Relaxed structures from a DFT study of F at the Σ13 (510)[001] symmetric tilt grain boundary in bcc W

They can include metastable forms and reference structures, such as a clean host or a free molecule. Learned potentials proposed many of the starting structures, and made any amorphous part.

A periodic cell (1 F and 126 W atoms), relaxed in r2SCAN with the first 18 atoms held:
127
Lattice="4.7535 8.0794 0 -4.7535 8.0794 0 0 0 26.6364" pbc="T T T"
W -0.792 2.791 0
W -0.792 6.003 0
W 2.376 6.003 0
W -2.376 10.87 0
W 0.792 10.87 0
W 0.792 14.082 0
W -2.376 7.832 1.284
W 0.792 7.831 1.284
W 3.961 7.832 1.284
W -2.376 4.611 1.627
W 0.792 4.61 1.627
W -0.792 12.69 1.627
W -2.376 4.611 25.009
W 0.792 4.61 25.009
W -0.792 12.69 25.009
W -2.376 7.832 25.352
W 0.792 7.831 25.352
W 3.961 7.832 25.352
W 0.791 1.625 2.233
W -0.793 9.704 2.233
W 2.376 9.704 2.233
W -0.792 6.507 2.989
W 2.377 6.507 2.988
W 0.793 14.586 2.988
W -0.793 3.418 3.488
W -2.377 11.497 3.488
W 0.792 11.498 3.488
W -2.376 8.414 4.191
W 0.791 8.415 4.19
W 3.962 8.415 4.191
W -2.376 5.27 4.769
W 0.793 5.272 4.768
W -0.792 13.351 4.768
W 0.792 2.184 5.367
W -0.793 10.264 5.367
W 2.376 10.263 5.368
W -3.961 7.148 6.013
W -0.792 7.148 6.013
W 2.377 7.147 6.009
W -0.792 4.04 6.622
W 2.377 4.04 6.624
W 0.794 12.12 6.622
W -2.376 9.019 7.237
W 0.793 9.02 7.239
W 3.962 9.02 7.238
W -2.376 5.897 7.868
W 0.791 5.902 7.862
W -0.79 13.981 7.863
W 0.79 2.804 8.481
W -0.791 10.884 8.481
W 2.377 10.889 8.479
W 2.378 7.76 9.05
W -3.956 7.761 9.063
W -0.797 7.762 9.062
W 2.378 4.655 9.736
W 0.789 12.744 9.75
W -0.787 4.665 9.751
W -0.796 1.573 10.289
W -2.376 9.654 10.285
W 0.798 9.652 10.289
W -2.377 6.482 10.951
W 0.819 6.486 10.959
W -0.816 14.564 10.961
W 0.815 3.469 11.634
W -0.812 11.548 11.634
W 2.378 11.537 11.588
W -3.95 8.338 12.027
W -0.805 8.338 12.025
W 2.377 8.352 12.028
W -0.371 5.405 13.027
W 0.384 13.476 13.029
W -0.798 2.123 13.316
W 2.377 5.446 13.277
W -2.375 10.176 13.32
W 0.801 10.2 13.317
F -2.371 5.402 14.019
W -3.984 8.322 14.612
W -0.764 8.322 14.61
W 2.38 8.294 14.602
W 0.797 3.474 14.987
W -0.793 11.554 14.985
W 2.379 11.486 15.071
W 0.79 6.45 15.643
W -0.782 14.53 15.644
W -2.373 6.521 15.802
W -0.794 1.562 16.34
W 0.799 9.641 16.34
W -2.374 9.66 16.333
W -0.779 4.644 16.921
W 2.379 4.654 16.874
W 0.782 12.723 16.92
W 2.379 7.748 17.561
W -3.96 7.753 17.579
W -0.789 7.754 17.579
W 0.796 2.795 18.153
W -0.795 10.875 18.153
W 2.377 10.873 18.17
W -2.375 5.895 18.796
W 0.8 5.893 18.769
W -0.796 13.973 18.769
W -2.375 9.015 19.399
W 0.796 9.012 19.394
W 3.96 9.012 19.394
W -0.79 4.033 20.017
W -2.375 12.113 20.012
W 0.793 12.113 20.017
W -3.963 7.146 20.625
W -0.789 7.146 20.625
W 2.377 7.144 20.62
W 0.792 2.181 21.268
W -0.792 10.26 21.268
W 2.377 10.258 21.272
W -2.376 5.266 21.873
W 0.795 5.268 21.868
W -0.792 13.348 21.868
W -2.376 8.412 22.446
W 0.793 8.412 22.446
W 3.962 8.412 22.446
W -0.791 3.415 23.15
W -2.376 11.495 23.147
W 0.792 11.495 23.149
W -0.791 6.505 23.647
W 2.378 6.505 23.646
W 0.793 14.584 23.648
W 0.792 1.625 24.407
W -0.794 9.704 24.407
W 2.376 9.703 24.409

A periodic cell (1 F and 126 W atoms), relaxed in r2SCAN with the first 18 atoms held:
127
Lattice="4.7535 8.0794 0 -4.7535 8.0794 0 0 0 26.6364" pbc="T T T"
W -0.792 2.791 0
W -0.792 6.003 0
W 2.376 6.003 0
W -2.376 10.87 0
W 0.792 10.87 0
W 0.792 14.082 0
W -2.376 7.832 1.284
W 0.792 7.831 1.284
W 3.961 7.832 1.284
W -2.376 4.611 1.627
W 0.792 4.61 1.627
W -0.792 12.69 1.627
W -2.376 4.611 25.009
W 0.792 4.61 25.009
W -0.792 12.69 25.009
W -2.376 7.832 25.352
W 0.792 7.831 25.352
W 3.961 7.832 25.352
W 0.791 1.625 2.24
W -0.794 9.704 2.239
W 2.375 9.704 2.239
W -0.793 6.507 2.995
W 2.376 6.507 2.996
W 0.792 14.587 2.994
W -0.793 3.419 3.496
W -2.378 11.498 3.497
W 0.791 11.498 3.498
W -2.377 8.414 4.2
W 0.792 8.413 4.2
W 3.96 8.414 4.2
W -2.377 5.273 4.779
W 0.792 5.273 4.783
W -0.793 13.352 4.779
W 0.791 2.186 5.38
W -0.793 10.263 5.38
W 2.375 10.263 5.38
W -3.962 7.145 6.025
W -0.793 7.147 6.028
W 2.376 7.146 6.029
W -0.795 4.043 6.639
W 2.378 4.043 6.639
W 0.792 12.118 6.642
W -2.375 9.018 7.253
W 0.792 9.012 7.253
W 3.959 9.018 7.252
W -2.379 5.895 7.889
W 0.792 5.898 7.899
W -0.79 13.974 7.889
W 0.791 2.819 8.492
W -0.786 10.887 8.496
W 2.369 10.887 8.496
W -0.793 7.746 9.086
W 2.376 7.746 9.087
W -3.962 7.754 9.065
W -0.796 4.659 9.79
W 2.38 4.66 9.791
W 0.792 12.734 9.787
W -0.804 1.595 10.279
W 0.791 9.64 10.299
W -2.367 9.676 10.278
W -2.369 6.448 10.976
W 0.791 6.455 11.049
W -0.8 14.527 10.977
W 0.792 3.495 11.685
W -0.787 11.522 11.688
W 2.372 11.521 11.687
W -3.962 8.483 11.92
W -0.82 8.295 12.021
W 2.399 8.293 12.022
W -0.802 2.07 13.318
W -0.776 5.305 13.321
W 2.36 5.306 13.326
F -3.968 6.996 13.313
W 0.793 10.04 13.318
W -2.366 10.15 13.318
W 0.794 13.046 13.324
W -0.814 8.293 14.612
W 2.405 8.295 14.614
W -3.959 8.479 14.712
W 0.795 3.491 14.952
W -0.784 11.517 14.95
W 2.375 11.519 14.95
W 0.797 6.455 15.585
W -2.366 6.447 15.657
W -0.795 14.526 15.658
W 0.794 9.637 16.338
W -0.8 1.592 16.358
W -2.364 9.672 16.357
W -0.793 4.658 16.845
W 2.382 4.658 16.845
W 0.795 12.731 16.849
W -0.789 7.743 17.549
W 2.379 7.744 17.549
W -3.959 7.752 17.571
W 0.794 2.817 18.144
W -0.784 10.885 18.139
W 2.371 10.885 18.139
W -2.376 5.892 18.747
W 0.795 5.895 18.736
W -0.787 13.972 18.747
W -2.372 9.016 19.383
W 0.794 9.01 19.383
W 3.961 9.016 19.384
W -0.792 4.04 19.997
W -2.373 12.12 19.997
W 0.794 12.116 19.994
W -3.96 7.144 20.611
W -0.791 7.145 20.608
W 2.378 7.145 20.607
W 0.793 2.184 21.256
W -0.792 10.262 21.256
W 2.376 10.262 21.256
W -2.375 5.271 21.857
W 0.794 5.272 21.853
W -0.791 13.35 21.857
W -2.375 8.413 22.436
W 0.793 8.411 22.436
W 3.962 8.413 22.436
W -0.791 3.418 23.14
W -2.376 11.497 23.14
W 0.794 11.497 23.138
W -0.791 6.506 23.641
W 2.378 6.506 23.64
W 0.794 14.586 23.642
W 0.791 1.623 24.397
W -0.794 9.703 24.398
W 2.375 9.703 24.397

A periodic cell (1 F and 126 W atoms), relaxed in r2SCAN with the first 18 atoms held:
127
Lattice="4.7535 8.0794 0 -4.7535 8.0794 0 0 0 26.6364" pbc="T T T"
W -0.792 2.791 0
W -0.792 6.003 0
W 2.376 6.003 0
W -2.376 10.87 0
W 0.792 10.87 0
W 0.792 14.082 0
W -2.376 7.832 1.284
W 0.792 7.831 1.284
W 3.961 7.832 1.284
W -2.376 4.611 1.627
W 0.792 4.61 1.627
W -0.792 12.69 1.627
W -2.376 4.611 25.009
W 0.792 4.61 25.009
W -0.792 12.69 25.009
W -2.376 7.832 25.352
W 0.792 7.831 25.352
W 3.961 7.832 25.352
W 0.79 1.629 2.235
W -0.794 9.709 2.236
W 2.375 9.709 2.235
W -0.793 6.516 2.993
W 2.377 6.516 2.993
W 0.791 14.595 2.993
W -0.793 3.428 3.494
W -2.377 11.508 3.494
W 0.791 11.508 3.495
W -2.378 8.43 4.198
W 0.792 8.43 4.198
W 3.961 8.429 4.198
W -2.378 5.289 4.774
W 0.793 5.289 4.773
W -0.793 13.369 4.78
W 0.791 2.204 5.376
W -0.794 10.284 5.374
W 2.376 10.284 5.376
W -3.964 7.17 6.022
W -0.793 7.169 6.02
W 2.377 7.171 6.021
W -0.793 4.065 6.63
W 2.376 4.067 6.634
W 0.792 12.146 6.634
W -2.378 9.047 7.249
W 0.792 9.047 7.249
W 3.961 9.044 7.249
W -2.38 5.927 7.872
W 0.795 5.928 7.872
W -0.792 14.003 7.892
W 0.784 2.842 8.49
W -0.793 10.921 8.487
W 2.383 10.92 8.49
W -3.968 7.781 9.074
W -0.793 7.78 9.062
W 2.382 7.78 9.073
W -0.793 4.674 9.734
W 2.375 4.693 9.784
W 0.793 12.773 9.784
W -0.794 1.61 10.303
W -2.394 9.72 10.283
W 0.807 9.721 10.282
W -2.418 6.499 10.932
W 0.834 6.499 10.931
W -0.792 14.577 11.04
W 0.776 3.526 11.712
W -0.792 11.624 11.699
W 2.394 11.604 11.712
W -0.795 8.591 11.943
W -3.963 8.352 12.021
W 2.371 8.354 12.019
F -0.793 6.575 12.417
W -0.791 2.033 13.337
W 2.387 5.305 13.293
W -2.386 10.169 13.328
W 0.803 10.169 13.328
W 0.782 13.383 13.297
W -0.792 5.065 13.84
W -3.94 8.283 14.598
W 2.365 8.282 14.597
W -0.788 8.354 14.633
W 0.811 3.392 15.03
W 2.365 11.47 15.031
W -0.789 11.556 14.955
W -2.366 6.42 15.624
W 0.791 6.42 15.624
W -0.787 14.516 15.603
W -2.363 9.604 16.341
W 0.783 9.603 16.341
W -0.79 1.516 16.352
W -0.789 4.611 16.909
W 2.385 4.626 16.869
W 0.789 12.705 16.869
W -3.954 7.71 17.554
W -0.789 7.713 17.566
W 2.376 7.71 17.553
W 0.796 2.767 18.147
W 2.376 10.846 18.147
W -0.79 10.856 18.14
W -0.789 13.947 18.748
W -2.375 5.865 18.752
W 0.796 5.865 18.752
W -2.374 8.986 19.389
W 0.794 8.987 19.388
W 3.964 8.983 19.387
W -0.791 4.007 20.014
W -2.375 12.093 20.002
W 0.794 12.093 20.003
W -3.96 7.123 20.613
W -0.791 7.12 20.614
W 2.379 7.123 20.613
W 0.793 2.163 21.262
W -0.792 10.243 21.259
W 2.377 10.242 21.262
W -2.375 5.254 21.86
W 0.795 5.254 21.86
W -0.79 13.334 21.859
W -2.375 8.397 22.439
W 0.793 8.397 22.439
W 3.962 8.398 22.438
W -0.791 3.407 23.145
W -2.375 11.486 23.143
W 0.793 11.486 23.143
W -0.791 6.498 23.644
W 2.378 6.497 23.644
W 0.794 14.577 23.644
W 0.791 1.619 24.4
W -0.793 9.699 24.398
W 2.376 9.698 24.399

A periodic cell (1 F and 126 W atoms), relaxed in r2SCAN with the first 18 atoms held:
127
Lattice="4.7535 8.0794 0 -4.7535 8.0794 0 0 0 26.6364" pbc="T T T"
W -0.792 2.791 0
W -0.792 6.003 0
W 2.376 6.003 0
W -2.376 10.87 0
W 0.792 10.87 0
W 0.792 14.082 0
W -2.376 7.832 1.284
W 0.792 7.831 1.284
W 3.961 7.832 1.284
W -2.376 4.611 1.627
W 0.792 4.61 1.627
W -0.792 12.69 1.627
W -2.376 4.611 25.009
W 0.792 4.61 25.009
W -0.792 12.69 25.009
W -2.376 7.832 25.352
W 0.792 7.831 25.352
W 3.961 7.832 25.352
W 0.791 1.625 2.233
W -0.793 9.704 2.233
W 2.376 9.704 2.233
W -0.792 6.507 2.988
W 2.377 6.507 2.988
W 0.793 14.586 2.988
W -0.792 3.418 3.488
W -2.377 11.497 3.488
W 0.792 11.497 3.488
W -2.375 8.415 4.19
W 0.793 8.413 4.191
W 3.96 8.415 4.19
W -2.376 5.272 4.768
W 0.793 5.27 4.769
W -0.791 13.351 4.768
W 0.792 2.183 5.368
W -0.792 10.263 5.367
W 2.376 10.264 5.367
W -3.961 7.147 6.009
W -0.792 7.147 6.013
W 2.377 7.148 6.013
W -0.79 4.04 6.622
W 2.377 4.04 6.622
W 0.793 12.119 6.623
W -2.375 9.019 7.238
W 0.793 9.018 7.237
W 3.962 9.02 7.239
W -2.374 5.901 7.862
W 0.793 5.897 7.867
W -0.793 13.981 7.862
W 0.793 2.809 8.479
W -0.794 10.883 8.481
W 2.379 10.884 8.481
W -3.959 7.76 9.05
W -0.786 7.761 9.063
W 2.372 7.762 9.062
W -0.795 4.664 9.75
W 0.794 12.733 9.736
W 2.382 4.665 9.751
W -0.786 1.572 10.289
W -2.38 9.652 10.289
W 0.794 9.654 10.285
W 0.793 6.482 10.95
W -2.4 6.484 10.961
W -0.765 14.564 10.959
W 0.794 3.457 11.587
W -0.768 11.548 11.634
W 2.358 11.547 11.633
W -0.781 8.337 12.026
W 2.364 8.337 12.025
W -3.96 8.351 12.027
W -1.2 5.395 13.03
W 2.799 5.404 13.027
W -0.782 2.12 13.317
W -2.382 10.201 13.316
W 0.794 10.175 13.32
W 0.793 13.525 13.276
F 0.799 5.404 14.017
W -3.957 8.293 14.601
W -0.814 8.322 14.611
W 2.407 8.322 14.61
W -0.786 11.553 14.987
W 2.377 11.554 14.984
W 0.796 3.406 15.072
W -2.365 6.45 15.644
W -0.793 14.53 15.643
W 0.798 6.521 15.803
W -0.784 1.562 16.339
W -2.377 9.641 16.34
W 0.796 9.66 16.333
W -0.801 4.644 16.92
W 2.391 4.644 16.921
W 0.795 12.733 16.873
W -3.958 7.748 17.561
W -0.79 7.753 17.579
W 2.381 7.754 17.579
W 0.794 2.793 18.17
W -0.787 10.875 18.153
W 2.376 10.875 18.153
W -2.379 5.893 18.769
W 0.796 5.894 18.796
W -0.783 13.973 18.769
W -2.377 9.011 19.394
W 0.795 9.015 19.398
W 3.967 9.012 19.394
W -0.791 4.033 20.017
W -2.373 12.113 20.017
W 0.795 12.113 20.012
W -3.959 7.143 20.62
W -0.793 7.146 20.625
W 2.381 7.146 20.625
W 0.793 2.178 21.272
W -0.792 10.26 21.268
W 2.378 10.26 21.268
W -2.376 5.268 21.867
W 0.794 5.265 21.873
W -0.789 13.347 21.868
W -2.375 8.412 22.446
W 0.794 8.412 22.446
W 3.963 8.412 22.446
W -0.792 3.415 23.149
W -2.375 11.494 23.15
W 0.794 11.494 23.147
W -0.791 6.504 23.648
W 2.378 6.504 23.648
W 0.794 14.584 23.646
W 0.792 1.624 24.409
W -0.793 9.704 24.407
W 2.376 9.703 24.407

A periodic cell (1 F and 125 W atoms), relaxed in r2SCAN with the first 18 atoms held:
126
Lattice="4.7535 8.0794 0 -4.7535 8.0794 0 0 0 26.6364" pbc="T T T"
W -0.792 2.791 0
W -0.792 6.003 0
W 2.376 6.003 0
W -2.376 10.87 0
W 0.792 10.87 0
W 0.792 14.082 0
W -2.376 7.832 1.284
W 0.792 7.831 1.284
W 3.961 7.832 1.284
W -2.376 4.611 1.627
W 0.792 4.61 1.627
W -0.792 12.69 1.627
W -2.376 4.611 25.009
W 0.792 4.61 25.009
W -0.792 12.69 25.009
W -2.376 7.832 25.352
W 0.792 7.831 25.352
W 3.961 7.832 25.352
W 0.791 1.627 2.257
W -0.794 9.708 2.256
W 2.375 9.708 2.256
W -0.794 6.516 3.003
W 2.376 6.516 3.003
W 0.791 14.595 3.004
W -0.793 3.428 3.51
W -2.377 11.508 3.511
W 0.791 11.507 3.512
W -2.379 8.427 4.217
W 0.791 8.427 4.214
W 3.961 8.427 4.217
W -2.377 5.287 4.796
W 0.791 5.29 4.802
W -0.793 13.366 4.797
W 0.79 2.201 5.401
W -0.793 10.28 5.407
W 2.374 10.28 5.407
W -3.963 7.162 6.048
W -0.793 7.166 6.044
W 2.374 7.166 6.044
W -0.787 4.063 6.659
W 2.368 4.063 6.66
W 0.79 12.145 6.661
W -2.379 9.041 7.28
W 0.791 9.041 7.27
W 3.961 9.041 7.28
W -2.371 5.922 7.92
W 0.791 5.937 7.936
W -0.801 14.002 7.92
W 0.79 2.846 8.533
W -0.811 10.93 8.526
W 2.392 10.93 8.526
W -3.964 7.776 9.096
W -0.799 7.792 9.113
W 2.381 7.791 9.113
W -0.766 4.709 9.829
W 2.348 4.709 9.83
W 0.791 12.749 9.797
W -0.794 1.584 10.329
W -2.38 9.662 10.33
W 0.79 9.714 10.279
W -2.414 6.445 11.02
W -0.761 14.524 11.02
W 0.792 3.484 11.705
W -0.802 11.55 11.691
W 2.385 11.55 11.69
F 0.787 6.758 11.943
W -0.722 8.177 11.954
W 2.294 8.174 11.952
W -3.967 8.316 12.036
W -0.794 2.03 13.296
W -2.376 10.107 13.297
W 0.792 10.125 13.284
W 0.793 13.359 13.31
W -0.877 5.233 13.508
W 2.46 5.227 13.508
W -0.818 8.305 14.53
W 2.409 8.305 14.528
W -3.958 8.299 14.603
W -0.792 11.506 14.933
W 2.38 11.507 14.933
W 0.795 3.432 14.959
W -2.376 6.431 15.573
W 0.795 6.444 15.554
W -0.787 14.509 15.572
W -0.791 1.543 16.31
W -2.374 9.623 16.31
W 0.794 9.606 16.293
W -0.789 4.633 16.829
W 2.376 4.633 16.829
W 0.794 12.703 16.824
W -3.96 7.717 17.53
W -0.789 7.72 17.511
W 2.377 7.72 17.51
W 0.793 2.779 18.109
W -0.788 10.855 18.103
W 2.375 10.855 18.103
W -2.374 5.871 18.715
W 0.794 5.871 18.713
W -0.791 13.95 18.714
W -2.374 8.991 19.357
W 0.794 8.993 19.354
W 3.962 8.991 19.357
W -0.792 4.019 19.975
W -2.375 12.098 19.975
W 0.793 12.1 19.97
W -3.961 7.127 20.589
W -0.791 7.127 20.583
W 2.377 7.127 20.583
W 0.792 2.169 21.235
W -0.792 10.248 21.233
W 2.376 10.248 21.233
W -2.375 5.26 21.839
W 0.794 5.259 21.838
W -0.791 13.339 21.839
W -2.375 8.401 22.42
W 0.793 8.4 22.42
W 3.962 8.401 22.42
W -0.792 3.411 23.126
W -2.376 11.491 23.126
W 0.793 11.49 23.125
W -0.791 6.501 23.631
W 2.377 6.501 23.632
W 0.794 14.58 23.634
W 0.791 1.62 24.383
W -0.793 9.699 24.382
W 2.375 9.699 24.382

A periodic cell (1 F and 125 W atoms), relaxed in r2SCAN with the first 18 atoms held:
126
Lattice="4.7535 8.0794 0 -4.7535 8.0794 0 0 0 26.6364" pbc="T T T"
W -0.792 2.791 0
W -0.792 6.003 0
W 2.376 6.003 0
W -2.376 10.87 0
W 0.792 10.87 0
W 0.792 14.082 0
W -2.376 7.832 1.284
W 0.792 7.831 1.284
W 3.961 7.832 1.284
W -2.376 4.611 1.627
W 0.792 4.61 1.627
W -0.792 12.69 1.627
W -2.376 4.611 25.009
W 0.792 4.61 25.009
W -0.792 12.69 25.009
W -2.376 7.832 25.352
W 0.792 7.831 25.352
W 3.961 7.832 25.352
W 0.791 1.623 2.253
W -0.794 9.703 2.254
W 2.375 9.703 2.253
W -0.794 6.507 3.004
W 2.376 6.508 3.005
W 0.792 14.586 3.004
W -0.793 3.419 3.513
W -2.378 11.499 3.51
W 0.791 11.499 3.513
W -2.378 8.412 4.219
W 0.791 8.412 4.216
W 3.959 8.412 4.216
W -2.378 5.272 4.799
W 0.791 5.274 4.801
W -0.794 13.353 4.801
W 0.789 2.184 5.401
W -0.794 10.263 5.4
W 2.374 10.264 5.401
W -3.964 7.143 6.051
W -0.795 7.142 6.05
W 2.374 7.145 6.053
W -0.795 4.04 6.668
W 2.374 4.042 6.661
W 0.79 12.12 6.668
W -2.379 9.014 7.285
W 0.791 9.013 7.278
W 3.958 9.012 7.278
W -2.379 5.895 7.924
W 0.792 5.89 7.935
W -0.798 13.97 7.935
W 0.79 2.808 8.522
W -0.797 10.887 8.521
W 2.373 10.889 8.528
W -3.968 7.742 9.107
W -0.792 7.742 9.106
W 2.374 7.747 9.116
W -0.788 4.657 9.83
W 2.373 4.652 9.832
W 0.781 12.736 9.831
W -0.795 1.576 10.32
W -2.381 9.676 10.323
W 0.787 9.656 10.319
W -2.381 6.454 11.054
W 0.785 6.457 11.086
W -0.794 14.537 11.088
W 0.826 3.451 11.729
W -0.833 11.529 11.729
W 2.373 11.556 11.691
W 2.368 8.328 12.041
W -4.002 8.353 11.993
W -0.763 8.353 11.99
W -0.806 2.096 13.318
W 2.374 5.216 13.318
W -0.802 5.282 13.32
F -2.379 8.891 13.317
W 0.802 10.174 13.318
W 0.797 13.358 13.322
W 2.382 8.329 14.594
W -3.993 8.355 14.645
W -0.756 8.353 14.642
W 0.831 3.45 14.908
W -0.829 11.528 14.909
W 2.377 11.554 14.945
W 0.793 6.46 15.548
W -0.786 14.537 15.548
W -2.374 6.455 15.581
W -0.79 1.576 16.317
W -2.375 9.675 16.313
W 0.792 9.654 16.315
W -0.784 4.657 16.804
W 2.377 4.652 16.803
W 0.785 12.736 16.805
W -3.964 7.742 17.529
W -0.787 7.741 17.528
W 2.377 7.746 17.52
W 0.793 2.808 18.114
W -0.794 10.887 18.115
W 2.376 10.889 18.108
W -2.375 5.895 18.712
W 0.796 5.89 18.701
W -0.794 13.969 18.701
W -2.376 9.013 19.351
W 0.794 9.012 19.358
W 3.961 9.012 19.358
W -0.792 4.04 19.967
W 2.377 4.041 19.975
W 0.793 12.119 19.968
W -3.961 7.143 20.585
W -0.793 7.143 20.585
W 2.377 7.145 20.583
W 0.791 2.184 21.235
W -0.793 10.263 21.235
W 2.376 10.264 21.234
W -2.376 5.271 21.838
W 0.793 5.273 21.836
W -0.791 13.352 21.836
W -2.376 8.412 22.417
W 0.793 8.412 22.42
W 3.961 8.412 22.42
W -0.792 3.419 23.123
W -2.376 11.499 23.127
W 0.793 11.498 23.123
W -0.793 6.507 23.632
W 2.376 6.509 23.631
W 0.793 14.587 23.632
W 0.792 1.623 24.384
W -0.794 9.703 24.383
W 2.375 9.703 24.384

A periodic cell (1 F and 125 W atoms), relaxed in r2SCAN with the first 18 atoms held:
126
Lattice="4.7535 8.0794 0 -4.7535 8.0794 0 0 0 26.6364" pbc="T T T"
W -0.792 2.791 0
W -0.792 6.003 0
W 2.376 6.003 0
W -2.376 10.87 0
W 0.792 10.87 0
W 0.792 14.082 0
W -2.376 7.832 1.284
W 0.792 7.831 1.284
W 3.961 7.832 1.284
W -2.376 4.611 1.627
W 0.792 4.61 1.627
W -0.792 12.69 1.627
W -2.376 4.611 25.009
W 0.792 4.61 25.009
W -0.792 12.69 25.009
W -2.376 7.832 25.352
W 0.792 7.831 25.352
W 3.961 7.832 25.352
W 0.791 1.624 2.243
W -0.793 9.703 2.243
W 2.375 9.704 2.243
W -0.792 6.506 2.996
W 2.376 6.506 2.998
W 0.792 14.586 2.999
W -0.793 3.417 3.502
W -2.377 11.498 3.5
W 0.791 11.497 3.5
W -2.378 8.413 4.205
W 0.793 8.413 4.205
W 3.961 8.411 4.206
W -2.377 5.271 4.783
W 0.793 5.27 4.783
W -0.792 13.351 4.788
W 0.792 2.18 5.385
W -0.794 10.263 5.386
W 2.375 10.261 5.386
W -3.963 7.146 6.036
W -0.793 7.147 6.03
W 2.377 7.147 6.036
W -0.792 4.038 6.647
W 2.376 4.039 6.644
W 0.793 12.118 6.644
W -2.376 9.014 7.263
W 0.792 9.014 7.262
W 3.961 9.012 7.262
W -2.377 5.895 7.891
W 0.793 5.896 7.891
W -0.792 13.975 7.906
W 0.788 2.805 8.501
W -0.793 10.889 8.507
W 2.38 10.884 8.501
W -3.962 7.749 9.102
W 2.377 7.748 9.102
W -0.793 7.754 9.079
W -0.791 4.655 9.779
W 2.379 4.657 9.788
W 0.791 12.736 9.788
W -0.792 1.573 10.309
W -2.379 9.662 10.306
W 0.794 9.662 10.305
W -2.397 6.44 10.979
W 0.814 6.44 10.979
W -0.792 14.531 11.043
W 0.804 3.482 11.672
W -0.791 11.556 11.7
W 2.369 11.563 11.673
W -3.956 8.296 12.036
W 2.368 8.297 12.034
W -0.793 8.389 11.974
W -0.791 2.097 13.318
W 2.39 5.247 13.323
F -0.792 6.72 13.316
W -2.394 10.136 13.318
W 0.812 10.137 13.317
W 0.782 13.328 13.327
W -3.951 8.299 14.601
W 2.372 8.298 14.6
W -0.79 8.39 14.66
W -0.79 11.555 14.936
W 0.805 3.483 14.964
W 2.369 11.562 14.963
W -0.789 14.534 15.592
W -2.394 6.442 15.655
W 0.815 6.441 15.654
W -0.79 1.573 16.328
W -2.377 9.662 16.331
W 0.797 9.662 16.33
W 2.38 4.658 16.848
W 0.792 12.737 16.848
W -0.791 4.655 16.857
W -3.959 7.75 17.534
W 2.379 7.749 17.533
W -0.79 7.754 17.557
W 0.789 2.806 18.134
W -0.791 10.89 18.128
W 2.382 10.885 18.134
W -2.374 5.896 18.745
W 0.795 5.896 18.745
W -0.79 13.975 18.729
W -2.375 9.014 19.373
W 0.794 9.014 19.373
W 3.963 9.013 19.375
W -0.791 4.038 19.989
W -2.376 12.118 19.993
W 0.794 12.118 19.992
W -3.961 7.147 20.6
W -0.791 7.147 20.606
W 2.379 7.147 20.6
W -0.792 10.264 21.249
W 0.793 2.182 21.251
W 2.376 10.261 21.25
W -0.79 13.351 21.848
W -2.376 5.271 21.853
W 0.795 5.27 21.853
W -2.377 8.414 22.43
W 0.794 8.413 22.431
W 3.962 8.411 22.43
W -0.791 3.417 23.134
W -2.375 11.497 23.137
W 0.793 11.497 23.136
W -0.791 6.506 23.64
W 2.378 6.506 23.637
W 0.794 14.586 23.637
W 0.791 1.624 24.394
W -0.793 9.703 24.394
W 2.376 9.703 24.394

A periodic cell (1 F and 126 W atoms), relaxed in r2SCAN with the first 18 atoms held:
127
Lattice="4.7535 8.0794 0 -4.7535 8.0794 0 0 0 26.6364" pbc="T T T"
W -0.792 2.791 0
W -0.792 6.003 0
W 2.376 6.003 0
W -2.376 10.87 0
W 0.792 10.87 0
W 0.792 14.082 0
W -2.376 7.832 1.284
W 0.792 7.831 1.284
W 3.961 7.832 1.284
W -2.376 4.611 1.627
W 0.792 4.61 1.627
W -0.792 12.69 1.627
W -2.376 4.611 25.009
W 0.792 4.61 25.009
W -0.792 12.69 25.009
W -2.376 7.832 25.352
W 0.792 7.831 25.352
W 3.961 7.832 25.352
W 0.791 1.625 2.227
W -0.793 9.704 2.23
W 2.375 9.704 2.23
W -0.792 6.505 2.989
W 2.377 6.505 2.988
W 0.793 14.584 2.99
W -0.794 3.416 3.487
W -2.376 11.495 3.487
W 0.792 11.495 3.489
W -2.377 8.412 4.19
W 0.792 8.412 4.19
W 3.961 8.412 4.19
W -2.377 5.269 4.769
W 0.793 5.266 4.763
W -0.791 13.348 4.768
W 0.792 2.179 5.364
W -0.793 10.261 5.368
W 2.377 10.261 5.368
W -3.962 7.145 6.016
W -0.795 7.147 6.011
W 2.378 7.148 6.011
W -0.793 4.035 6.619
W -2.376 12.114 6.619
W 0.792 12.115 6.624
W -2.379 9.013 7.241
W 0.793 9.017 7.237
W 3.964 9.014 7.241
W 0.793 5.896 7.84
W -2.382 5.895 7.866
W -0.786 13.974 7.866
W 0.792 2.794 8.465
W -0.79 10.876 8.482
W 2.373 10.876 8.482
W -3.961 7.749 9.075
W -0.793 7.755 9.057
W 2.378 7.755 9.056
W -0.803 4.645 9.716
W 2.389 4.645 9.715
W 0.793 12.734 9.761
W -0.788 1.563 10.296
W -2.381 9.642 10.296
W 0.792 9.662 10.303
W 0.793 6.522 10.833
W -2.37 6.45 10.991
W -0.798 14.529 10.992
W 0.794 3.408 11.565
W -0.788 11.556 11.649
W 2.375 11.556 11.65
W -3.963 8.293 12.034
W -0.82 8.324 12.024
W 2.401 8.324 12.024
F 0.795 5.404 12.617
W -0.783 2.123 13.319
W -2.383 10.202 13.319
W 0.794 10.177 13.316
W 0.793 13.527 13.364
W -1.203 5.402 13.61
W 2.796 5.403 13.61
W -0.776 8.338 14.609
W 2.37 8.339 14.61
W -3.956 8.353 14.609
W 0.796 3.459 15.047
W -0.767 11.548 15.003
W 2.359 11.549 15.002
W -2.397 6.488 15.676
W 0.796 6.484 15.685
W -0.763 14.567 15.676
W -0.785 1.574 16.347
W -2.378 9.653 16.347
W 0.795 9.655 16.351
W -0.794 4.666 16.886
W 2.384 4.666 16.886
W 0.795 12.735 16.899
W -3.958 7.762 17.587
W -0.784 7.763 17.573
W 2.374 7.763 17.573
W 0.794 2.811 18.157
W -0.792 10.885 18.155
W 2.38 10.885 18.154
W -2.373 5.903 18.774
W 0.795 5.898 18.768
W -0.79 13.982 18.774
W -2.374 9.021 19.398
W 0.795 9.019 19.398
W 3.964 9.021 19.397
W -0.79 4.041 20.015
W 2.378 4.041 20.015
W 0.794 12.12 20.013
W -3.96 7.148 20.627
W -0.791 7.149 20.623
W 2.378 7.149 20.623
W 0.792 2.185 21.267
W -0.791 10.265 21.269
W 2.377 10.265 21.269
W -2.375 5.272 21.869
W 0.794 5.271 21.867
W -0.791 13.352 21.869
W -2.374 8.417 22.446
W 0.794 8.415 22.445
W 3.962 8.417 22.446
W -0.791 3.419 23.149
W -2.375 11.498 23.149
W 0.793 11.497 23.149
W -0.791 6.508 23.648
W 2.378 6.508 23.648
W 0.794 14.587 23.648
W 0.791 1.624 24.403
W -0.793 9.704 24.404
W 2.376 9.703 24.404
